Simulation summary

Compound  Space group  Method  ΔEf [eV per atom]
Tm11S15  C2/m  DFT-r2SCAN  -2.37